Calculated properties

At the r²SCAN+U level, CeBi₂O₄Te in P4/mmm shows a bare intraband plasma frequency ħω_p of 1.34 eV, a minimum Drude plasma frequency over polarization directions of 0.06 eV, an energy of the lowest plasmon mode of 5.37 eV, a percentage of solar radiation absorbed by an opaque slab of 68 %, a VLT (10 nm film) of 50 % and a spectral width of the indefinite-permittivity range of 0.06 eV.
At the r²SCAN+SOC level, rubidium chromate (Rb₂CrO₄) in Pnma shows a r2SCAN-calculated gap including spin-orbit effects of 3.42 eV.
At the r²SCAN+U level, Cr₃Ti₂O₁₂ in Pbcn shows an atomic volume of 14.9 Å3/atom.
According to r2SCAN, InGaHfF6 in C2 has a formation energy per atom of -2.96 eV per atom.